Calculated properties

Formula; Symmetry; Theory; Result
Rh5 Si1 Zr2; Pbam, no. 55; DFT (r2SCAN); "unscreened plasma energy of free electrons 2.74 eV; least unscreened plasma energy over polarisations 2.25 eV; lowest plasmon 14.04 eV; sunlight absorbed by an opaque piece 46 %; daylight through a 10 nm film 16 %; width of hyperbolic range 0.00 eV"
PtAu2Sn3; R-3c; DFT (r2SCAN); "unscreened plasma energy of free electrons 6.05 eV; least unscreened plasma energy over polarisations 5.90 eV; lowest plasmon 12.28 eV; plasmonic quality −ε1/ε2 at 633 nm 0.64; sunlight absorbed by an opaque piece 28 %; daylight through a 10 nm film 18 %"
In1 Ni3 Y3; Cmcm, no. 63; DFT (r2SCAN); "unscreened plasma energy of free electrons 2.90 eV; least unscreened plasma energy over polarisations 2.28 eV; lowest plasmon 13.17 eV; plasmonic quality −ε1/ε2 at 633 nm 0.19; sunlight absorbed by an opaque piece 40 %; daylight through a 10 nm film 26 %"
C2 Sb1 Zn1 Zr4; P-6m2, no. 187; DFT (r2SCAN); "unscreened plasma energy of free electrons 3.67 eV; least unscreened plasma energy over polarisations 2.23 eV; lowest plasmon 16.56 eV; plasmonic quality −ε1/ε2 at 633 nm 0.47; sunlight absorbed by an opaque piece 43 %; daylight through a 10 nm film 38 %"